Relaxed structures from a DFT study of a Si vacancy near the interface of SiO2 on relaxed Si0.25Ge0.75(001)

They can include metastable forms and reference structures, such as a clean host or a free molecule. Learned potentials proposed many of the starting structures, and made any amorphous part.

A periodic cell (Ge70H4O72Si65, charge -1, net moment 1 μB), relaxed in r2SCAN:
211
Lattice="11.2212 0 0 0 11.2212 0 0.0683 0.5976 30.4881" pbc="T T T"
O 10.664 5.502 0.135
O 11.194 0.356 0.331
O 3.592 11.141 0.425
Ge 6.7 1.179 0.491
Ge 1.732 7.424 0.52
O 5.391 9.311 0.45
Si 4.835 4.837 0.714
Si 6.715 6.401 0.745
Si 1.002 1.529 0.85
Si 10.132 10.407 0.786
Si 9.667 4.483 0.919
Si 5.902 8.387 1.716
Si 2.794 0.386 1.819
Ge 5.699 2.94 1.92
Ge 2.948 5.804 1.893
Ge 0.127 8.662 1.943
Ge 8.378 0.186 2.011
Ge 11.054 3.028 2.165
Ge 8.345 5.761 2.336
Ge 4.208 1.603 3.328
Ge 1.483 4.403 3.35
Ge 4.335 7.261 3.295
Ge 7.08 9.825 3.316
Ge 1.606 10.03 3.311
Ge 9.9 7.285 3.422
Ge 9.718 1.571 3.544
Ge 7.042 4.188 3.586
Si 2.935 8.614 4.741
Ge 5.617 11.303 4.691
Ge 0.056 0.117 4.758
Si 2.853 2.993 4.764
Ge 5.596 5.732 4.798
Ge 0.059 5.787 4.785
Si 8.505 8.614 4.827
Si 8.447 2.928 5
Ge 1.456 1.576 6.135
Ge 1.504 7.213 6.135
Ge 7.095 7.155 6.137
Ge 7.011 1.478 6.209
Si 4.198 4.347 6.183
Si 9.88 4.372 6.199
Si 4.254 9.958 6.15
Si 9.878 9.971 6.194
Ge 5.654 8.566 7.528
Ge 2.861 11.351 7.543
Ge 5.599 2.94 7.573
Ge 0.04 2.962 7.562
Ge 2.843 5.75 7.577
Ge 8.482 5.751 7.58
Ge 0.055 8.574 7.57
Ge 8.477 11.338 7.605
Ge 4.213 1.537 9.017
Ge 9.853 1.58 9.016
Ge 1.452 4.32 9.001
Ge 7.066 4.326 8.986
Ge 4.258 7.17 8.982
Ge 9.861 7.171 9.012
Ge 1.482 9.944 9.014
Ge 7.066 9.911 8.997
Si 2.844 2.946 10.401
Si 8.471 2.985 10.405
Ge 5.634 5.728 10.401
Ge 11.232 5.691 10.401
Si 2.897 8.546 10.404
Si 8.456 8.558 10.395
Ge 0.032 11.348 10.41
Ge 5.632 11.311 10.399
Ge 7.074 1.553 11.735
Ge 1.496 7.086 11.735
Si 9.811 9.946 11.742
Ge 1.461 1.561 11.806
Si 4.217 4.318 11.758
Si 9.823 4.344 11.825
Ge 7.066 7.16 11.79
Si 4.266 9.902 11.809
Ge 11.218 8.486 13.012
Ge 5.622 2.947 13.12
Ge 11.22 2.951 13.209
Ge 2.85 5.64 13.224
Ge 8.469 5.785 13.237
Ge 2.877 11.306 13.172
Ge 8.461 11.371 13.16
Ge 5.674 8.54 13.255
Ge 1.396 9.82 14.429
Ge 4.295 1.524 14.586
Ge 7.031 4.319 14.585
Ge 9.936 7.197 14.648
Ge 9.861 1.52 14.656
Ge 1.417 4.256 14.717
Ge 4.202 7.112 14.652
Ge 7.193 9.918 14.664
Si 2.627 8.405 15.938
Ge 11.006 10.925 15.938
Si 2.681 2.627 16.011
Si 8.422 2.952 15.974
Ge 5.498 5.566 15.988
Si 9.171 9.113 15.958
Ge 5.721 11.315 16.024
Ge 0.118 5.833 16.15
Ge 3.721 10.211 17
Si 1.828 0.551 17.164
Si 4.165 4.04 17.233
Si 0.709 7.902 17.308
Si 7.221 1.5 17.383
Ge 9.789 4.352 17.396
H 10.686 3.326 18.114
Si 8.354 8.691 18.111
O 8.443 0.792 18.281
O 3.371 4.957 18.39
O 8.251 7.091 18.404
Si 5.47 2.556 18.52
H 3.942 9.866 18.473
O 6.838 9.214 18.594
O 1.811 0.65 18.835
O 4.365 1.413 18.974
O 0.96 7.692 18.964
Si 8.88 5.769 19.116
O 9.32 9.623 19.093
O 0.985 5.152 19.537
Si 8.877 11.128 19.567
Si 2.917 1.47 19.693
Si 2.459 4.539 19.654
O 2.325 2.957 19.759
O 5.844 3.34 19.902
Si 0.416 6.59 20.008
O 7.873 5.004 20.141
O 10.041 6.399 20.067
Si 6.618 9.605 20.158
O 10.062 0.621 20.432
O 7.518 10.931 20.47
O 5.077 9.86 20.592
Si 6.551 4.42 20.847
O 3.052 5.07 21.056
O 5.564 5.664 21.111
O 7.16 8.374 21.098
O 3.141 0.974 21.205
O 3.832 7.612 21.22
O 0.889 6.931 21.52
Si 4.12 6.086 21.665
Si 4.302 9.051 21.776
Si 10.541 11.486 21.948
O 10.043 9.964 22.14
O 6.84 3.633 22.236
O 3.007 9.844 22.305
O 0.901 11.531 22.288
Si 2.506 11.384 22.431
Si 6.902 8.206 22.689
O 9.79 1.248 22.986
Si 0.426 6.753 23.046
O 5.41 8.812 22.971
O 7.02 6.664 23.142
O 4.035 5.985 23.277
O 11.048 5.289 23.409
O 10.385 7.697 23.352
Si 9.638 9.101 23.429
O 8.03 9.002 23.527
Si 6.493 3.18 23.747
O 3.072 0.703 23.848
O 5.148 2.302 23.933
O 1.711 7.056 23.996
Si 9.235 1.912 24.344
O 7.663 2.2 24.252
Si 3.092 6.397 24.527
O 9.99 3.294 24.615
O 6.392 4.548 24.628
Si 7.165 5.976 24.601
Si 10.153 4.883 24.697
Si 4.102 1.459 24.841
O 8.735 5.658 24.828
O 10.159 9.792 24.758
O 2.782 5.065 25.376
O 3.891 7.446 25.463
O 9.473 0.944 25.615
O 3.24 2.507 25.709
O 6.524 7.035 25.668
O 4.819 11.668 25.913
O 10.993 5.226 26.028
Si 10.263 10.812 25.964
O 0.623 11.084 26.165
Si 3.262 3.945 26.421
Si 5.193 7.648 26.409
O 5.247 9.224 26.809
O 4.715 4.278 27.039
Si 4.543 10.652 27.168
O 9.648 10.121 27.293
O 2.933 10.507 27.306
Si 1.473 11.131 27.538
Si 10.786 5.126 27.616
O 2.279 3.906 27.681
O 5.051 6.789 27.779
O 1.479 1.44 28.008
O 9.287 5.629 27.981
O 11.017 3.599 28.156
Si 5.288 5.237 28.2
O 6.848 4.822 28.319
O 0.647 6.133 28.291
Si 1.264 2.957 28.474
O 0.69 10.224 28.631
O 5.06 11.194 28.63
Si 10.359 9.726 28.687
O 10.39 8.15 28.985
Si 8.114 5.471 29.078
O 4.565 5.021 29.631
Si 0.251 7.069 29.56
H 7.451 2.329 29.732
O 7.578 6.867 29.752
O 9.549 10.461 29.872
O 1.588 2.997 30.049
O 8.694 4.496 30.257
Si 5.119 11.354 30.272
H 2.798 9.036 30.453

A periodic cell (Ge70H4O72Si65, charge -2), relaxed in r2SCAN:
211
Lattice="11.2212 0 0 0 11.2212 0 0.0683 0.5976 30.4881" pbc="T T T"
O 10.646 5.507 0.134
O 11.188 0.356 0.327
O 5.384 9.305 0.445
O 3.584 11.136 0.422
Ge 6.691 1.175 0.494
Ge 1.723 7.422 0.528
Si 4.828 4.832 0.715
Si 6.708 6.397 0.748
Si 10.127 10.407 0.788
Si 0.997 1.526 0.853
Si 9.659 4.481 0.925
Si 5.894 8.384 1.718
Si 2.787 0.38 1.821
Ge 5.689 2.937 1.923
Ge 2.942 5.799 1.897
Ge 0.117 8.661 1.95
Ge 8.371 0.183 2.014
Ge 11.049 3.025 2.168
Ge 8.334 5.756 2.341
Ge 4.199 1.598 3.333
Ge 4.328 7.257 3.299
Ge 7.07 9.821 3.318
Ge 1.599 10.027 3.317
Ge 1.476 4.4 3.357
Ge 9.891 7.281 3.43
Ge 9.711 1.569 3.549
Ge 7.031 4.183 3.593
Si 2.926 8.609 4.747
Ge 5.61 11.3 4.699
Ge 0.048 0.114 4.765
Si 2.844 2.988 4.77
Ge 5.588 5.728 4.806
Ge 0.051 5.784 4.793
Si 8.493 8.609 4.833
Si 8.438 2.923 5.006
Ge 1.448 1.572 6.144
Ge 7.085 7.15 6.147
Ge 1.496 7.21 6.145
Ge 7.004 1.473 6.219
Si 4.188 4.342 6.191
Si 9.87 4.367 6.206
Si 4.246 9.953 6.156
Si 9.868 9.966 6.201
Ge 5.645 8.562 7.539
Ge 5.59 2.936 7.585
Ge 0.031 2.959 7.571
Ge 2.833 5.745 7.59
Ge 8.473 5.747 7.59
Ge 0.043 8.569 7.58
Ge 2.854 11.345 7.552
Ge 8.468 11.331 7.617
Ge 4.205 1.529 9.03
Ge 9.845 1.576 9.027
Ge 1.439 4.316 9.014
Ge 7.056 4.323 8.999
Ge 4.251 7.164 8.996
Ge 9.85 7.165 9.026
Ge 1.473 9.939 9.024
Ge 7.056 9.905 9.012
Si 2.837 2.942 10.408
Si 8.462 2.979 10.417
Ge 5.625 5.724 10.421
Ge 11.222 5.689 10.42
Si 2.886 8.541 10.415
Si 8.441 8.547 10.41
Ge 0.026 11.344 10.421
Ge 5.626 11.307 10.42
Si 9.8 9.94 11.747
Ge 1.456 1.558 11.817
Ge 7.059 1.559 11.756
Si 4.204 4.308 11.772
Si 9.804 4.342 11.843
Ge 1.499 7.072 11.752
Ge 7.054 7.157 11.82
Si 4.26 9.887 11.827
Ge 11.212 8.477 13.012
Ge 5.633 2.974 13.148
Ge 11.214 2.953 13.217
Ge 2.871 5.655 13.248
Ge 2.876 11.305 13.183
Ge 8.45 11.365 13.166
Ge 8.43 5.753 13.271
Ge 5.63 8.504 13.294
Ge 1.4 9.8 14.431
Ge 4.292 1.535 14.589
Ge 9.919 7.189 14.642
Ge 9.855 1.516 14.657
Ge 1.425 4.253 14.717
Ge 6.933 4.377 14.673
Ge 4.258 7.007 14.744
Ge 7.176 9.905 14.662
Si 8.399 2.963 15.94
Si 2.649 8.374 15.922
Si 9.168 9.117 15.944
Ge 11.01 10.913 15.933
Si 2.705 2.655 16.035
Ge 5.721 11.32 16.023
Ge 0.116 5.836 16.141
Ge 5.73 5.788 16.307
Ge 3.715 10.202 16.983
Si 1.837 0.564 17.145
Si 4.223 4.115 17.179
Si 0.716 7.909 17.295
Si 7.224 1.519 17.372
Ge 9.776 4.35 17.374
H 10.678 3.331 18.098
Si 8.377 8.706 18.105
O 8.444 0.816 18.287
O 3.396 4.955 18.396
O 8.305 7.122 18.444
Si 5.461 2.583 18.477
H 3.932 9.864 18.461
O 6.858 9.226 18.593
O 1.819 0.651 18.823
O 4.374 1.423 18.95
O 0.951 7.684 18.96
Si 8.891 5.762 19.11
O 9.337 9.65 19.086
O 1.005 5.139 19.529
Si 2.482 4.529 19.643
Si 8.883 11.148 19.56
Si 2.931 1.469 19.672
O 2.335 2.951 19.779
O 5.829 3.347 19.883
Si 0.425 6.57 19.996
O 7.875 5.003 20.136
O 10.057 6.349 20.089
Si 6.635 9.612 20.153
O 10.068 0.638 20.433
O 7.532 10.935 20.479
O 5.092 9.858 20.594
Si 6.546 4.419 20.822
O 3.059 5.064 21.057
O 5.573 5.67 21.117
O 7.174 8.379 21.098
O 3.165 0.957 21.184
O 3.838 7.612 21.222
O 0.902 6.917 21.513
Si 4.125 6.083 21.657
Si 4.315 9.05 21.771
Si 10.556 11.497 21.939
O 10.053 9.978 22.146
O 6.833 3.629 22.219
O 3.021 9.842 22.309
O 0.917 11.533 22.275
Si 2.523 11.384 22.412
Si 6.913 8.208 22.684
O 9.823 1.262 22.989
Si 0.43 6.747 23.033
O 5.42 8.81 22.972
O 7.033 6.667 23.142
O 4.041 5.985 23.276
O 10.394 7.7 23.338
O 11.046 5.288 23.414
Si 9.647 9.103 23.424
O 8.039 9.004 23.527
Si 6.498 3.179 23.728
O 3.078 0.71 23.835
O 5.15 2.309 23.937
O 1.71 7.05 23.994
O 7.663 2.186 24.225
Si 9.237 1.914 24.337
Si 3.093 6.393 24.519
O 9.971 3.304 24.631
O 6.414 4.542 24.622
Si 7.172 5.977 24.598
Si 10.153 4.891 24.703
Si 4.103 1.459 24.834
O 8.743 5.679 24.842
O 10.165 9.781 24.764
O 2.784 5.061 25.372
O 3.886 7.442 25.463
O 9.467 0.941 25.607
O 3.239 2.502 25.711
O 6.519 7.029 25.667
O 4.818 11.666 25.909
O 10.998 5.226 26.034
Si 10.26 10.811 25.96
O 0.619 11.092 26.164
Si 3.262 3.942 26.418
Si 5.188 7.644 26.405
O 5.243 9.221 26.806
O 4.715 4.276 27.036
Si 4.54 10.65 27.164
O 9.646 10.127 27.293
O 2.929 10.503 27.297
Si 1.471 11.132 27.534
Si 10.785 5.122 27.62
O 2.28 3.905 27.68
O 5.048 6.787 27.777
O 1.485 1.439 28.007
O 9.285 5.622 27.984
O 11.019 3.593 28.157
Si 5.286 5.235 28.199
O 6.847 4.821 28.317
O 0.645 6.127 28.301
Si 1.266 2.956 28.476
O 0.689 10.225 28.627
O 5.053 11.191 28.627
Si 10.358 9.727 28.686
O 10.39 8.149 28.975
Si 8.111 5.467 29.082
O 4.561 5.018 29.628
Si 0.245 7.07 29.566
H 7.437 2.322 29.73
O 7.574 6.863 29.753
O 9.547 10.459 29.87
O 1.587 2.994 30.05
O 8.689 4.49 30.259
Si 5.112 11.349 30.272
H 2.786 9.032 30.451

A periodic cell (Ge70H4O72Si65, charge -3, net moment 1 μB), relaxed in r2SCAN:
211
Lattice="11.2212 0 0 0 11.2212 0 0.0683 0.5976 30.4881" pbc="T T T"
O 10.65 5.519 0.13
O 11.176 0.36 0.316
O 3.581 11.132 0.418
Ge 6.693 1.164 0.527
O 5.375 9.299 0.471
Ge 1.729 7.434 0.565
Si 4.878 4.866 0.745
Si 6.725 6.408 0.713
Si 10.13 10.412 0.831
Si 0.992 1.52 0.85
Si 9.675 4.481 0.923
Si 5.904 8.356 1.724
Si 2.784 0.38 1.817
Ge 5.691 2.951 1.909
Ge 2.964 5.787 1.876
Ge 8.375 0.179 2.029
Ge 0.11 8.673 1.958
Ge 11.058 3.025 2.169
Ge 8.332 5.755 2.322
Ge 4.2 1.61 3.319
Ge 1.486 4.407 3.349
Ge 4.325 7.249 3.293
Ge 7.067 9.812 3.32
Ge 1.592 10.035 3.325
Ge 9.884 7.279 3.422
Ge 9.709 1.579 3.556
Ge 7.028 4.19 3.582
Si 2.913 8.617 4.735
Ge 5.601 11.303 4.685
Ge 0.036 0.115 4.753
Si 2.842 2.989 4.763
Ge 5.579 5.728 4.778
Ge 0.05 5.782 4.782
Si 8.487 8.6 4.83
Si 8.435 2.932 4.995
Ge 1.446 1.566 6.134
Ge 7.079 7.134 6.138
Ge 1.486 7.217 6.135
Si 4.239 9.952 6.146
Ge 7.002 1.475 6.206
Si 4.191 4.344 6.177
Si 9.872 4.363 6.2
Si 9.86 9.962 6.188
Ge 5.648 8.562 7.519
Ge 2.85 11.337 7.545
Ge 5.587 2.934 7.574
Ge 0.03 2.954 7.562
Ge 2.832 5.749 7.572
Ge 8.465 5.728 7.585
Ge 0.022 8.56 7.573
Ge 8.465 11.331 7.607
Ge 4.203 1.526 9.02
Ge 9.842 1.575 9.024
Ge 1.438 4.319 9
Ge 7.055 4.303 9.007
Ge 4.257 7.164 8.975
Ge 9.829 7.153 9.025
Ge 1.452 9.931 9.005
Ge 7.055 9.902 9.002
Si 2.834 2.946 10.395
Si 8.457 2.955 10.44
Ge 5.626 5.72 10.411
Ge 11.213 5.68 10.415
Si 2.878 8.54 10.376
Si 8.423 8.534 10.415
Ge 5.631 11.31 10.409
Ge 11.227 11.328 10.418
Ge 1.511 7.067 11.721
Ge 7.086 1.503 11.798
Ge 1.443 1.559 11.793
Si 4.215 4.298 11.763
Ge 7.006 7.175 11.838
Si 4.236 9.888 11.777
Si 9.783 9.923 11.758
Si 9.795 4.347 11.859
Ge 0.033 8.49 12.987
Ge 5.659 2.969 13.137
Ge 2.911 11.342 13.139
Ge 11.188 2.912 13.222
Ge 2.861 5.64 13.228
Ge 8.411 5.779 13.286
Ge 5.576 8.559 13.285
Ge 8.365 11.203 13.255
Ge 1.429 9.868 14.383
Ge 4.34 1.526 14.586
Ge 9.794 1.461 14.631
Ge 9.998 7.179 14.615
Ge 1.467 4.177 14.682
Ge 6.935 4.38 14.684
Ge 4.224 7.009 14.715
Ge 7.215 9.624 14.815
Si 2.658 8.447 15.885
Ge 11.13 11.043 15.937
Si 2.78 2.659 16.038
Si 8.381 2.926 15.95
Ge 5.768 11.251 15.96
Ge 0.108 5.683 16.07
Ge 5.739 5.833 16.299
Si 9.986 8.883 16.369
Ge 3.756 10.232 16.992
Si 1.916 0.61 17.137
Si 4.275 4.132 17.183
Si 0.767 7.71 17.197
Si 7.226 1.456 17.366
Ge 9.76 4.3 17.383
H 10.659 3.299 18.137
Si 8.502 8.701 18.171
O 8.463 0.788 18.301
O 3.45 4.951 18.424
Si 5.492 2.565 18.465
O 8.317 7.117 18.5
H 3.943 9.841 18.46
O 6.963 9.255 18.568
O 1.835 0.671 18.822
O 4.38 1.428 18.933
O 0.866 7.672 18.88
Si 8.896 5.733 19.116
O 9.389 9.659 19.22
O 1.048 5.155 19.507
Si 8.898 11.171 19.609
Si 2.95 1.479 19.673
Si 2.516 4.533 19.655
O 2.351 2.958 19.801
O 5.854 3.303 19.891
Si 0.424 6.565 19.972
O 7.889 4.963 20.138
O 10.07 6.289 20.105
Si 6.673 9.613 20.128
O 10.067 0.698 20.476
O 5.117 9.83 20.543
O 7.53 10.953 20.503
Si 6.559 4.387 20.824
O 3.062 5.07 21.082
O 5.585 5.643 21.096
O 7.201 8.372 21.071
O 3.208 0.967 21.183
O 3.863 7.601 21.221
O 0.913 6.959 21.473
Si 4.153 6.074 21.664
Si 4.345 9.048 21.743
Si 10.592 11.542 21.967
O 6.849 3.617 22.229
O 10.073 10.033 22.181
O 3.056 9.848 22.281
O 0.961 11.549 22.267
Si 2.566 11.393 22.409
Si 6.937 8.203 22.657
O 5.452 8.823 22.941
O 9.901 1.317 23.032
Si 0.471 6.779 23.007
O 7.037 6.663 23.122
O 4.095 5.977 23.281
O 10.465 7.757 23.343
O 11.068 5.328 23.392
Si 9.667 9.132 23.441
O 8.063 8.989 23.502
Si 6.537 3.18 23.747
O 3.124 0.707 23.834
O 1.768 7.053 23.948
O 5.195 2.304 23.959
O 7.711 2.196 24.237
Si 9.289 1.957 24.374
Si 3.135 6.394 24.515
O 6.464 4.549 24.629
Si 7.197 5.997 24.591
O 9.995 3.361 24.656
Si 10.189 4.948 24.701
O 8.777 5.736 24.819
O 10.112 9.806 24.804
Si 4.135 1.462 24.85
O 2.814 5.07 25.372
O 3.915 7.453 25.454
O 9.525 0.992 25.646
O 3.265 2.519 25.7
O 6.541 7.05 25.651
O 4.835 11.67 25.928
O 11.04 5.296 26.021
Si 10.272 10.833 25.998
O 0.643 11.06 26.165
Si 3.293 3.952 26.427
Si 5.213 7.65 26.41
O 5.266 9.226 26.802
O 4.743 4.285 27.044
Si 4.558 10.648 27.184
O 9.655 10.172 27.335
O 2.946 10.493 27.297
Si 1.491 11.127 27.542
Si 10.818 5.142 27.61
O 2.309 3.909 27.682
O 5.072 6.787 27.77
O 1.511 1.448 27.97
O 9.309 5.615 27.955
O 11.044 3.596 28.097
Si 5.312 5.239 28.224
O 6.876 4.83 28.308
O 0.676 6.123 28.317
Si 1.28 2.957 28.462
O 0.703 10.25 28.647
O 5.065 11.18 28.642
Si 10.376 9.736 28.72
O 10.427 8.15 28.939
Si 8.146 5.471 29.073
O 4.59 5.029 29.647
Si 0.273 7.081 29.579
O 7.638 6.879 29.727
H 7.44 2.302 29.758
O 9.558 10.432 29.914
O 1.571 2.987 30.037
O 8.726 4.484 30.238
Si 5.122 11.343 30.296
H 2.783 9.04 30.46

A periodic cell (Ge70H4O72Si65, charge -4), relaxed in r2SCAN:
211
Lattice="11.2212 0 0 0 11.2212 0 0.0683 0.5976 30.4881" pbc="T T T"
O 10.639 5.517 0.115
O 11.159 0.359 0.316
O 3.568 11.128 0.41
Ge 6.682 1.153 0.547
O 5.36 9.291 0.48
Ge 1.721 7.436 0.586
Si 6.731 6.412 0.687
Si 4.894 4.872 0.765
Si 0.982 1.51 0.857
Si 9.674 4.476 0.92
Si 10.119 10.41 0.851
Si 5.911 8.339 1.72
Si 2.774 0.371 1.815
Ge 5.684 2.951 1.912
Ge 2.966 5.775 1.872
Ge 8.368 0.175 2.042
Ge 0.096 8.677 1.964
Ge 11.054 3.025 2.168
Ge 8.322 5.754 2.309
Ge 4.184 1.612 3.317
Ge 4.325 7.244 3.288
Ge 7.058 9.799 3.321
Ge 1.586 10.031 3.328
Ge 1.482 4.403 3.352
Ge 9.872 7.275 3.423
Ge 9.703 1.586 3.561
Ge 7.022 4.193 3.578
Ge 0.024 0.112 4.74
Si 2.903 8.619 4.726
Ge 5.591 11.304 4.669
Si 2.831 2.991 4.758
Ge 5.572 5.723 4.764
Ge 0.045 5.777 4.773
Si 8.479 8.595 4.826
Si 8.429 2.937 4.99
Ge 1.439 1.56 6.13
Ge 7.071 7.126 6.136
Ge 1.478 7.219 6.123
Si 4.233 9.952 6.139
Ge 6.995 1.472 6.194
Si 4.186 4.342 6.166
Si 9.872 4.36 6.197
Si 9.854 9.956 6.174
Ge 5.642 8.564 7.505
Ge 2.846 11.325 7.537
Ge 5.581 2.931 7.566
Ge 0.024 2.95 7.552
Ge 2.825 5.747 7.559
Ge 8.464 5.723 7.578
Ge 0.017 8.557 7.565
Ge 8.458 11.324 7.593
Ge 4.195 1.523 9.011
Ge 9.835 1.567 9.013
Ge 1.43 4.318 8.99
Ge 7.051 4.299 8.999
Ge 4.25 7.165 8.964
Ge 9.823 7.153 9.023
Ge 1.448 9.925 8.999
Ge 7.045 9.901 8.993
Si 2.828 2.946 10.386
Si 8.455 2.949 10.429
Ge 5.62 5.718 10.399
Ge 11.207 5.679 10.409
Si 2.873 8.539 10.372
Si 8.413 8.533 10.409
Ge 5.624 11.308 10.404
Ge 11.223 11.324 10.408
Ge 1.504 7.067 11.72
Ge 7.083 1.502 11.793
Ge 1.439 1.556 11.785
Si 4.211 4.297 11.756
Si 9.791 4.337 11.845
Ge 6.999 7.169 11.832
Si 4.232 9.885 11.776
Si 9.779 9.919 11.752
Ge 11.242 8.483 12.993
Ge 5.653 2.967 13.131
Ge 2.902 11.338 13.138
Ge 11.187 2.912 13.214
Ge 2.859 5.639 13.223
Ge 8.407 5.766 13.268
Ge 5.578 8.557 13.285
Ge 8.367 11.206 13.251
Ge 1.414 9.87 14.388
Ge 4.336 1.524 14.583
Ge 9.799 1.463 14.629
Ge 9.976 7.168 14.617
Ge 1.467 4.175 14.679
Ge 6.929 4.379 14.675
Ge 4.219 7.011 14.715
Ge 7.224 9.627 14.815
Si 8.376 2.925 15.942
Si 2.648 8.445 15.885
Si 2.782 2.659 16.04
Ge 11.123 11.047 15.954
Ge 5.767 11.248 15.957
Ge 0.104 5.684 16.064
Ge 5.742 5.836 16.296
Si 9.963 8.881 16.357
Ge 3.752 10.231 16.99
Si 1.919 0.615 17.136
Si 4.28 4.134 17.178
Si 0.75 7.713 17.19
Si 7.225 1.455 17.361
Ge 9.755 4.3 17.375
H 10.647 3.301 18.142
Si 8.501 8.696 18.17
O 8.461 0.79 18.307
O 3.458 4.948 18.43
Si 5.496 2.566 18.458
O 8.303 7.117 18.521
H 3.94 9.842 18.459
O 6.962 9.257 18.574
O 1.84 0.674 18.826
O 4.387 1.43 18.941
O 0.864 7.673 18.879
Si 8.895 5.729 19.114
O 9.386 9.656 19.224
O 1.053 5.154 19.51
Si 8.899 11.168 19.608
Si 2.956 1.48 19.674
Si 2.521 4.532 19.656
O 2.357 2.959 19.815
O 5.858 3.304 19.888
Si 0.424 6.565 19.967
O 7.897 4.959 20.149
O 10.072 6.282 20.105
Si 6.677 9.613 20.132
O 10.069 0.691 20.48
O 7.534 10.951 20.512
O 5.122 9.831 20.553
Si 6.561 4.385 20.822
O 3.064 5.072 21.086
O 5.589 5.643 21.096
O 7.202 8.371 21.077
O 3.213 0.964 21.186
O 3.868 7.601 21.231
O 0.911 6.961 21.471
Si 4.158 6.071 21.667
Si 4.35 9.048 21.751
Si 10.595 11.537 21.969
O 6.844 3.614 22.23
O 10.079 10.028 22.192
O 3.061 9.848 22.291
O 0.964 11.547 22.27
Si 2.57 11.393 22.413
Si 6.941 8.199 22.662
O 5.457 8.822 22.95
O 9.904 1.313 23.033
Si 0.476 6.775 23.005
O 7.041 6.659 23.125
O 4.104 5.968 23.284
O 11.07 5.325 23.389
O 10.474 7.756 23.353
O 8.069 8.982 23.508
Si 9.672 9.128 23.451
Si 6.538 3.177 23.748
O 3.124 0.71 23.837
O 1.777 7.044 23.943
O 5.197 2.3 23.964
O 7.714 2.192 24.234
Si 9.292 1.955 24.375
Si 3.141 6.386 24.518
O 6.47 4.545 24.632
Si 7.202 5.993 24.595
O 9.998 3.359 24.652
Si 10.196 4.946 24.702
O 8.783 5.734 24.818
O 10.108 9.802 24.816
Si 4.137 1.459 24.858
O 2.819 5.064 25.376
O 3.92 7.447 25.453
O 9.523 0.99 25.646
O 3.27 2.519 25.704
O 6.545 7.047 25.651
O 4.836 11.664 25.93
O 11.053 5.292 26.016
Si 10.27 10.832 26.01
O 0.64 11.062 26.166
Si 3.3 3.951 26.438
Si 5.216 7.643 26.415
O 5.268 9.221 26.798
O 4.749 4.284 27.049
Si 4.555 10.639 27.189
O 9.653 10.181 27.348
O 2.942 10.481 27.283
Si 1.493 11.125 27.543
Si 10.828 5.136 27.609
O 2.317 3.908 27.692
O 5.076 6.78 27.77
O 9.313 5.596 27.936
O 1.531 1.447 27.959
O 11.053 3.585 28.083
Si 5.319 5.233 28.237
O 6.883 4.822 28.297
O 0.682 6.118 28.317
Si 1.287 2.951 28.467
O 0.702 10.259 28.65
O 5.056 11.168 28.644
Si 10.377 9.735 28.733
O 10.438 8.145 28.917
Si 8.156 5.462 29.064
Si 0.28 7.082 29.581
O 4.602 5.026 29.658
O 7.658 6.877 29.7
H 7.426 2.286 29.771
O 9.556 10.417 29.929
O 1.566 2.975 30.039
O 8.734 4.473 30.227
Si 5.116 11.337 30.306
H 2.766 9.039 30.455
